Calculated properties

| Formula | Space group | System | Functional | Remark | Result |
|---|---|---|---|---|---|
| CuBaPS4 | I-4 | +4.5% biaxial strain in the (001) plane | DFT (r2SCAN) | - | strain-induced change in total energy 13.19 meV/atom; mean in-plane stress (negative in compression) 1.978 GPa |
| Ni2Y7TeSe | Imm2 | -1% uniaxial strain along [001] | MACE-MPA-0 (machine-learned potential) | - | strain-induced change in total energy 0.522 meV/atom; axial stress under uniaxial loading (tensile positive) -0.648 GPa |
| trigonal Se | P3121 | +1.5% shear strain between [0001] and [1-100] | rev-vdW-DF2 | doubtful: it relaxed to a cell whose proportions differ from the given one's by over 8% | strain-induced change in total energy 0.608 meV/atom; shearing stress (τ) 0.524 GPa |
| Mg6Pb2Se4Te3S | Fmm2 | -1% biaxial strain in the (001) plane | DFT (r2SCAN) | - | strain-induced change in total energy 0.669 meV/atom; mean in-plane stress (negative in compression) -0.338 GPa |